DFT results

At the r2SCAN level, Sc2SiSe in Cmcm shows a total magnetic moment per atom of 0.00 μB per atom.
According to r2SCAN, BeLi2GeS4 in Pc has a total magnetic moment per atom of 0.00 μB per atom.
At the r2SCAN+rVV10 level, AgCuInGaTe4 in I-4 shows a total magnetic moment per atom of 0.00 μB per atom.
At the r2SCAN+rVV10 level, La2Te3 in Pnma shows a total magnetic moment per atom of 0.00 μB per atom.
At the r2SCAN+rVV10 level, InNaCs2Sb2 in Ibam shows a total magnetic moment per atom of 0.00 μB per atom.
According to r2SCAN, CuLiSb in P-6m2 has a total magnetic moment per atom of 0.00 μB per atom.
At the HSEsol level, CoNiAgO4 in P2_1/m shows a total magnetic moment per atom of 0.00 μB per atom.
According to r2SCAN, ScAs in P-6m2 has a total magnetic moment per atom of 0.00 μB per atom.
According to r2SCAN+D3, NaBaAsSe3 in P-3 has a total magnetic moment per atom of 0.00 μB per atom.
According to r2SCAN, Ge3As4 in I-42m has a total magnetic moment per atom of 0.00 μB per atom.
At the r2SCAN+rVV10 level, Cu3ScSe3 in R-3 shows a total magnetic moment per atom of 0.00 μB per atom.
According to r2SCAN, Tm11S14 in Cm (remark: 4f moments left out) has a total magnetic moment per atom of 0.00 μB per atom.
At the r2SCAN0 level, Cs4Al2O6 in C2 shows a total magnetic moment per atom of 0.00 μB per atom.
At the HSE06+D3 level, PdPS in Pbcn shows a total magnetic moment per atom of 0.00 μB per atom.
At the r2SCAN level, Ta2CuO6 in Pbcn shows a total magnetic moment per atom of 0.00 μB per atom.
According to r2SCAN+U, VCrO4 in C2/m has a total magnetic moment per atom of 0.50 μB per atom.